Simulation summary

compound; symmetry; functional; result
CoPt5Fe2; I4/mmm; PET-OMat-S (machine-learned potential); "stiffness matrix element C44 120.4 GPa; isotropic Poisson ratio (VRH) 0.271; polycrystalline longitudinal sound velocity 4.324 km s⁻¹; speed of sound (shear waves, polycrystal) 2.423 km s⁻¹; Debye temperature derived from elastic moduli 330.5 K"
LaZnHfAs3; P21/m; HSE06; cell volume per atom 23.0 Å³/atom